DFT results

We ran r2SCAN ΔSCF on a Be atom occupying an Al lattice site adjacent to a Sc atom occupying an Al lattice site in aluminum nitride (AlN) (charge -1, atom: Sc with 5 N at 2.01 to 2.82 Å, part of the defect) (remark: such values missed their lab check, which had only other elements) and found that its Sc 2p core-level shift with respect to Sc_Al in the 0 charge state is -0.59 eV, its initial-state contribution to the Sc 2p core-level shift relative to substitutional Sc on the Al site in charge state 0 is -0.57 eV and its Sc 2p XPS shift due to final-state effects (referenced to scandium substituting for aluminum in the 0 charge state) is -0.02 eV.

We ran DFT-r2SCAN on an O atom (bonded to 3 In and 1 Zn at 2.09 to 2.18 Å) in amorphous In-Zn oxide (In:Zn = 2:1) (defect-free, quenched sample 8) (remark: such values missed their lab check; a learned potential made the glass) and found that its ¹⁷O QCC (C_Q) is 2.57 MHz and its asymmetry ηQ of the quadrupole coupling tensor is 0.81.

We ran r2SCAN+rVV10 on an In atom (in C2H6In; bonded to 2 C, and to 2 O of the surface) of the adsorbed product of the step InMe3 → InMe2* + Me* on clean (110) face of TiO₂ in the rutile structure (coverage 0.87 per nm²) (remark: the product may have lower forms) and found that its min. In-C bond distance is 2.14 angstrom, its largest bonded In–C distance is 2.15 angstrom, its length of the In-O bond to the substrate is 2.24 angstrom and its z coordinate relative to the highest non-hydrogen atom of the slab without adsorbate is 1.7 angstrom.

We ran rev-vdW-DF2 on CH₃CH₂CH* → CH₃CH₂C* + H* on Al/Cu-terminated η2-CuAl(001) (axes b < c < a) and found that its C-H bond length in the transition state (breaking bond) is 1.81 angstrom, its imaginary frequency of the transition state (magnitude, rigid slab) is 796 1/cm, its net adsorbate charge at the transition state from Bader analysis is -1.52 e and its ZPE correction to the forward barrier is -0.14 eV.